Computed values

crystal, system, method, remark, result
p(2×2) buckled-dimer reconstruction of clean Si(100), "band of the rock of CH3 bonded to C (mixed with the C-C stretch of CH3 bonded to C; N-C stretch of CH3 bonded to N; the 3rd highest in wavenumber of 4 such; 2 modes per cell) at the reacting site after the step Hf(NEtMe)4 → Hf(NEtMe)3* + NEtMe*, supercell cross-section 1.2 nm²", rev-vdW-DF2, the product may have lower forms, intensity-weighted band center in the harmonic approximation 990 1/cm
bismuth-doped Si₃Ge (P-4m2) containing 7.5×10²⁰ cm⁻³ of substitutional Bi_Ge (6.25% of that sublattice), "ordered alloy, neutral dopants in a periodic supercell, undoped r2SCAN lattice parameters, without SOC", r2SCAN, not checked against measurements, impurity potential seen by electrons 0.21 eV from EC at a crystal momentum transfer of 0.57 Å⁻¹ (rms matrix element × V_cell) 47 eV Å³
gaseous Si(NMe2)2(OiPr), name: bis(dimethylamido)(isopropoxo)silicon, ωB97M-V//ωB97X-D3(BJ), -, ionized-orbital character not attributable to occupied free-atom shells (vertical ionization) 5 %; rms radius of the orbital vacated by ionization without geometry relaxation 1.8 Å
Si(100)-(2×1):H with one H per dimer atom versus amorphous SiO₂ with 4.1 OH nm⁻², "initial uptake of GeH4 with no inhibitor, precursor supplied at 10 Pa", transition-state theory on ωB97M-V//r2SCAN+rVV10 (no better than guessing on published processes), "r2SCAN+rVV10 missed its lab check on sticking probabilities; first steps on ideal surfaces, not a film's selectivity; one patch of a glass that a learned potential made; the reference surface relaxed to a lower form; the slab has a lower form; this approach missed its lab check on selectivity", log10(uptake rate on H-terminated Si / uptake rate on SiO₂) at 400 °C -5.8; log10(uptake rate on H-terminated Si / uptake rate on SiO₂) at 500 °C -4.9; log10(uptake rate on H-terminated Si / uptake rate on SiO₂) at 600 °C -4.2